At the LAK level, Bi<sub>2</sub>Pd<sub>4</sub>ZrCa (R-3m) (under biaxial strain of +1.5% in the (0001) plane) shows a DOS within ~0.2 eV of E<sub>F</sub> of 0.203 states/eV per atom.